- arsenic replacing one silicon atom in the topmost atomic plane of the nickel/silicon-terminated (010) surface of NiSi, indexed with b < a < c: rev-vdW-DF2 height of As above the clean surface's top atoms 0.30 Å, displacement of As from the lattice site 0.31 Å, distance from As to the nearest Ni 2.35 Å, distance from As to the nearest Si 2.79 Å, Bader charge of As -0.10 e, largest displacement of a host atom 0.05 Å